The (11-20) surface of 4H-Ag (P63/mmc) (8.6 Å film) was studied in HSE06 (remark: doubtful), where its density of states within about 0.2 eV of the Fermi level equals 0.122 states/eV per atom.
A neutral Rh-site vacancy (V(Rh)) (site 3 of 3) in RuRh2Ga3 (#164) (36-atom supercell) was studied in PBEsol, where its density of states within about 0.4 eV of the Fermi level equals 0.327 states/eV per atom.